Calculated properties

Q: What does r²SCAN+rVV10 give for orthorhombic AlGe2AsO8 (Immm)?
A: The volume is 9 Å³/atom.